Calculated properties

| Formula | Space group | System | Functional | Surface energy [J/m2] |
|---|---|---|---|---|
| La2NTe(100) surface | P4/nmm | slab thickness = 9.4 Å | MACE-MPA-0 (machine-learned potential) | 0.4 |